First-principles data

Task: estimate the PBE+D3(BJ) result for trigonal ReWS$_3$Se (P3m1, No. 156).
Answer: formation energy -0.55 eV/atom

Q: What does LAK give for rhombohedral ordered Hf$_{0.8}$Zr$_{0.2}$N (R$\bar{3}$m, No. 166) (remark: doubtful: it includes the strain energy of another functional's geometry)?
A: The formation energy is -1.80 eV/atom.

Task: estimate the PBEsol result for trigonal Si$_6$O (P$\bar{3}$1c, No. 163).
Answer: formation energy 0.07 eV/atom

Task: estimate the PBE result for Mg2Cd2Se3Te (P3m1) (remark: doubtful: it includes the strain energy of another functional's geometry).
Answer: formation energy -0.84 eV/atom